Al5As3Se3 (Pmm2) was studied in PET-MAD-S 1.6 (machine-learned potential), where its formation energy from the elements equals -0.8 eV/atom.